DFT results

DFT-PBEsol gives the Hf_Al defect (site 1 of 2) in D022 Al3Nb (I4/mmm) (substitution level 1/27) a D(E) averaged from about 0.4 eV below to about 0.4 eV above E_F of 0.213 states/eV per atom.